{"formula": "monoclinic ZrO2", "sg": "P21/c", "case": "Si on Zr's site next to Ti on Zr's site, charge -1, spin 1/2, about C1 symmetry", "xc": "PBEsol on HSE06 geometries", "net spin magnetization summed over all O sites [electrons]": 0.11, "net spin magnetization summed over all Si sites [electrons]": 0.00, "net spin magnetization summed over all Ti sites [electrons]": 0.79, "net spin magnetization summed over all Zr sites [electrons]": 0.09}
{"formula": "cubic Y2O3", "sg": "Ia-3", "case": "Si on Y's site next to Si on Y's site, charge +1, spin 1/2, on the Y site with 6 O at a mean 2.28 Å and the Y site with 6 O at a mean 2.28 Å, about C1 symmetry", "xc": "hybrid DFT (HSE06)", "remark": "this charge is never the stable one", "net spin magnetization summed over all O sites [electrons]": 0.36, "net spin magnetization summed over all Si sites [electrons]": 0.01, "net spin magnetization summed over all Y sites [electrons]": 0.64}
{"formula": "rutile (TiO2)", "case": "point defect Rh_Ti, charge state +1, S = 1, approximately Cs symmetry", "xc": "hybrid DFT (HSE06)", "net spin magnetization summed over all O sites [electrons]": 0.94, "net spin magnetization summed over all Rh sites [electrons]": 1.10, "net spin magnetization summed over all Ti sites [electrons]": -0.04}
{"formula": "B4 ZnO", "case": "Tc-for-Zn substitution, charge +3, spin 1, about C3v symmetry", "xc": "r2SCAN on HSE06 geometries", "net spin magnetization summed over all O sites [electrons]": 0.45, "net spin magnetization summed over all Tc sites [electrons]": 1.48, "net spin magnetization summed over all Zn sites [electrons]": 0.07}
{"formula": "rutile SnO2", "case": "point defect Os_Sn, charge +1, spin 3/2, about D2h symmetry", "xc": "r2SCAN on HSE06 geometries", "net spin magnetization summed over all O sites [electrons]": 0.92, "net spin magnetization summed over all Os sites [electrons]": 2.01, "net spin magnetization summed over all Sn sites [electrons]": 0.06}